Calculated properties

When ordered CaW0.5Mo0.5O3 [P2_1/c] is calculated with HSE06 hybrid DFT, the sizes of the largest moments within atomic spheres (Mo) is 1.64 μB and the sizes of the largest moments within atomic spheres (W) is 0.41 μB.